Computed values

Compound	Space group	Method	Mass density [g/cm³]	E_compound − E_competing phases [meV per atom]	E_coh [eV per atom]	Density of states at the Fermi level [per eV per atom]
Na2CdGe	P63/mmc	r2SCAN meta-GGA	3.76	90	1.90	0.17
Pd3Bi	P63/mmc	r2SCAN meta-GGA	12.69	28	3.86	0.67